DFT results

Q: What does ωB97X-D3(BJ) give for the gas-phase protolysis Pt(acac)2 + H2O2 → Pt(acac)(OOH) + Hacac (Hacac: acetylacetone (enol), acac: acetylacetonate)?
A: The newly formed Pt–O bond distance in product 1 is 1.98 angstrom, the MBO(Pt–O) for the new bond in the first product is 1.10, the Hirshfeld stockholder charge on the first product's platinum atom is 0.30 e, the interatomic distance R(H-O) of the newly created bond in the second product is 1.01 angstrom and the Mayer bond order of the new H-O bond in the second product is 0.86.